lithium borocarbide (space group P63/mmc) by r2SCAN → aa component of the lattice thermal conductivity tensor at 300 K (BTE with r2SCAN force constants) 129.17 W m⁻¹ K⁻¹, phonon thermal conductivity along b at 300 K from r²SCAN Boltzmann transport calculations 129.17 W m⁻¹ K⁻¹, lattice thermal conductivity κL in the c direction at 300 K from the phonon BTE with the r2SCAN functional 27.12 W m⁻¹ K⁻¹, mean free path above which phonons carry half of the heat at 300 K (Boltzmann transport, r²SCAN) 40.9 nm, isotopically pure average lattice thermal conductivity at 300 K (r2SCAN, BTE) 108.05 W m⁻¹ K⁻¹, four-phonon (4ph) share of scattering among the phonons responsible for heat transport at 300 K from the Peierls–Boltzmann equation in r2SCAN 11.0 %
CrSnSe3 (space group R-3) by r²SCAN+rVV10 (remark: without scattering by spins) → aa component of the lattice thermal conductivity tensor at 300 K (BTE with r2SCAN force constants) 6.66 W m⁻¹ K⁻¹, phonon thermal conductivity along b at 300 K from r²SCAN Boltzmann transport calculations 6.66 W m⁻¹ K⁻¹, lattice thermal conductivity κL in the c direction at 300 K from the phonon BTE with the r2SCAN functional 0.86 W m⁻¹ K⁻¹, isotopically pure average lattice thermal conductivity at 300 K (r2SCAN, BTE) 4.82 W m⁻¹ K⁻¹, κ_lat along the highest-conductivity axis (T = 300 K, r2SCAN+rVV10) 6.7 W m⁻¹ K⁻¹
MgZn3O4 (space group Cm) by r²SCAN+rVV10 → aa component of the lattice thermal conductivity tensor at 300 K (BTE with r2SCAN force constants) 26.47 W m⁻¹ K⁻¹, phonon thermal conductivity along b at 300 K from r²SCAN Boltzmann transport calculations 31.41 W m⁻¹ K⁻¹, lattice thermal conductivity κL in the c direction at 300 K from the phonon BTE with the r2SCAN functional 25.63 W m⁻¹ K⁻¹, mean free path above which phonons carry half of the heat at 300 K (Boltzmann transport, r²SCAN) 99.0 nm, isotopically pure average lattice thermal conductivity at 300 K (r2SCAN, BTE) 30.21 W m⁻¹ K⁻¹, four-phonon (4ph) share of scattering among the phonons responsible for heat transport at 300 K from the Peierls–Boltzmann equation in r2SCAN 9.0 %
ferroelectric LiTaO3 (space group R3c) by r2SCAN → aa component of the lattice thermal conductivity tensor at 300 K (BTE with r2SCAN force constants) 5.92 W m⁻¹ K⁻¹, phonon thermal conductivity along b at 300 K from r²SCAN Boltzmann transport calculations 5.92 W m⁻¹ K⁻¹, lattice thermal conductivity κL in the c direction at 300 K from the phonon BTE with the r2SCAN functional 8.28 W m⁻¹ K⁻¹, mean free path above which phonons carry half of the heat at 300 K (Boltzmann transport, r²SCAN) 20.2 nm, isotopically pure average lattice thermal conductivity at 300 K (r2SCAN, BTE) 6.72 W m⁻¹ K⁻¹, four-phonon (4ph) share of scattering among the phonons responsible for heat transport at 300 K from the Peierls–Boltzmann equation in r2SCAN 7.1 %; vs measured: thermal conductivity 4.4 W/(m K) (trigonal), thermal conductivity 4.2 W/(m K) (single crystal)
Zn2SiO5 (space group Imm2) by r2SCAN → aa component of the lattice thermal conductivity tensor at 300 K (BTE with r2SCAN force constants) 7.18 W m⁻¹ K⁻¹, phonon thermal conductivity along b at 300 K from r²SCAN Boltzmann transport calculations 5.82 W m⁻¹ K⁻¹, lattice thermal conductivity κL in the c direction at 300 K from the phonon BTE with the r2SCAN functional 7.49 W m⁻¹ K⁻¹, mean free path above which phonons carry half of the heat at 300 K (Boltzmann transport, r²SCAN) 88.7 nm, isotopically pure average lattice thermal conductivity at 300 K (r2SCAN, BTE) 6.90 W m⁻¹ K⁻¹, four-phonon (4ph) share of scattering among the phonons responsible for heat transport at 300 K from the Peierls–Boltzmann equation in r2SCAN 18.0 %
alpha-germanium monosulfide by r²SCAN+rVV10 → aa component of the lattice thermal conductivity tensor at 300 K (BTE with r2SCAN force constants) 1.90 W m⁻¹ K⁻¹, phonon thermal conductivity along b at 300 K from r²SCAN Boltzmann transport calculations 11.03 W m⁻¹ K⁻¹, lattice thermal conductivity κL in the c direction at 300 K from the phonon BTE with the r2SCAN functional 4.26 W m⁻¹ K⁻¹, mean free path above which phonons carry half of the heat at 300 K (Boltzmann transport, r²SCAN) 24.4 nm, isotopically pure average lattice thermal conductivity at 300 K (r2SCAN, BTE) 6.04 W m⁻¹ K⁻¹, four-phonon (4ph) share of scattering among the phonons responsible for heat transport at 300 K from the Peierls–Boltzmann equation in r2SCAN 8.0 %; vs measured: thermal conductivity 2 W/(m K) (single crystal, 298 K, approximate)
LuYO2(O2) (space group Cm) by r2SCAN → aa component of the lattice thermal conductivity tensor at 300 K (BTE with r2SCAN force constants) 17.85 W m⁻¹ K⁻¹, phonon thermal conductivity along b at 300 K from r²SCAN Boltzmann transport calculations 16.75 W m⁻¹ K⁻¹, lattice thermal conductivity κL in the c direction at 300 K from the phonon BTE with the r2SCAN functional 12.53 W m⁻¹ K⁻¹, mean free path above which phonons carry half of the heat at 300 K (Boltzmann transport, r²SCAN) 55.5 nm, isotopically pure average lattice thermal conductivity at 300 K (r2SCAN, BTE) 15.72 W m⁻¹ K⁻¹, four-phonon (4ph) share of scattering among the phonons responsible for heat transport at 300 K from the Peierls–Boltzmann equation in r2SCAN 2.7 %
Na2SrO2 (space group P-3m1) by r2SCAN → aa component of the lattice thermal conductivity tensor at 300 K (BTE with r2SCAN force constants) 5.62 W m⁻¹ K⁻¹, phonon thermal conductivity along b at 300 K from r²SCAN Boltzmann transport calculations 5.62 W m⁻¹ K⁻¹, lattice thermal conductivity κL in the c direction at 300 K from the phonon BTE with the r2SCAN functional 3.96 W m⁻¹ K⁻¹, mean free path above which phonons carry half of the heat at 300 K (Boltzmann transport, r²SCAN) 31.8 nm, isotopically pure average lattice thermal conductivity at 300 K (r2SCAN, BTE) 5.07 W m⁻¹ K⁻¹, four-phonon (4ph) share of scattering among the phonons responsible for heat transport at 300 K from the Peierls–Boltzmann equation in r2SCAN 7.2 %
BeCdGe2P4 (space group I-4) by r2SCAN → aa component of the lattice thermal conductivity tensor at 300 K (BTE with r2SCAN force constants) 21.34 W m⁻¹ K⁻¹, phonon thermal conductivity along b at 300 K from r²SCAN Boltzmann transport calculations 21.34 W m⁻¹ K⁻¹, lattice thermal conductivity κL in the c direction at 300 K from the phonon BTE with the r2SCAN functional 17.60 W m⁻¹ K⁻¹, mean free path above which phonons carry half of the heat at 300 K (Boltzmann transport, r²SCAN) 399.4 nm, isotopically pure average lattice thermal conductivity at 300 K (r2SCAN, BTE) 21.74 W m⁻¹ K⁻¹, four-phonon (4ph) share of scattering among the phonons responsible for heat transport at 300 K from the Peierls–Boltzmann equation in r2SCAN 6.8 %
dolomite-type barium titanium borate by r2SCAN → aa component of the lattice thermal conductivity tensor at 300 K (BTE with r2SCAN force constants) 3.31 W m⁻¹ K⁻¹, phonon thermal conductivity along b at 300 K from r²SCAN Boltzmann transport calculations 3.31 W m⁻¹ K⁻¹, lattice thermal conductivity κL in the c direction at 300 K from the phonon BTE with the r2SCAN functional 0.95 W m⁻¹ K⁻¹, mean free path above which phonons carry half of the heat at 300 K (Boltzmann transport, r²SCAN) 2.0 nm, isotopically pure average lattice thermal conductivity at 300 K (r2SCAN, BTE) 2.55 W m⁻¹ K⁻¹, four-phonon (4ph) share of scattering among the phonons responsible for heat transport at 300 K from the Peierls–Boltzmann equation in r2SCAN 23.8 %
Mg2CoH5 (space group P4/nmm) by r2SCAN → aa component of the lattice thermal conductivity tensor at 300 K (BTE with r2SCAN force constants) 9.40 W m⁻¹ K⁻¹, phonon thermal conductivity along b at 300 K from r²SCAN Boltzmann transport calculations 9.40 W m⁻¹ K⁻¹, lattice thermal conductivity κL in the c direction at 300 K from the phonon BTE with the r2SCAN functional 7.85 W m⁻¹ K⁻¹, mean free path above which phonons carry half of the heat at 300 K (Boltzmann transport, r²SCAN) 24.6 nm, isotopically pure average lattice thermal conductivity at 300 K (r2SCAN, BTE) 9.07 W m⁻¹ K⁻¹, four-phonon (4ph) share of scattering among the phonons responsible for heat transport at 300 K from the Peierls–Boltzmann equation in r2SCAN 15.1 %
cesium tetraperoxotantalate (space group I-42m) by r2SCAN → aa component of the lattice thermal conductivity tensor at 300 K (BTE with r2SCAN force constants) 0.71 W m⁻¹ K⁻¹, phonon thermal conductivity along b at 300 K from r²SCAN Boltzmann transport calculations 0.71 W m⁻¹ K⁻¹, lattice thermal conductivity κL in the c direction at 300 K from the phonon BTE with the r2SCAN functional 0.74 W m⁻¹ K⁻¹, mean free path above which phonons carry half of the heat at 300 K (Boltzmann transport, r²SCAN) 5.6 nm, isotopically pure average lattice thermal conductivity at 300 K (r2SCAN, BTE) 0.72 W m⁻¹ K⁻¹, four-phonon (4ph) share of scattering among the phonons responsible for heat transport at 300 K from the Peierls–Boltzmann equation in r2SCAN 22.0 %